1. Pb$_{2}$TiSnO$_{6}$ (space group #25), +0.75% (100) biaxial strain: PBE calculated band gap 1.8 eV
2. Hf4ZnSn (space group C2/m), +3% biaxial strain in the (001) plane: PBEsol calculated band gap 0.0 eV
3. Al2SeS (space group P-6m2): GW (G0W0 from PBE) calculated band gap 2.1 eV
4. Li6ZnO4 (space group P42/nmc), +1.5% biaxial strain in the (001) plane, other dimensions held: mBJ calculated band gap 5.4 eV